Calculated properties

Ti2Sn2O7 (C2/m) by HSE06 (remark: doubtful: it includes the strain energy of another functional's geometry) -> formation energy -2.29 eV/atom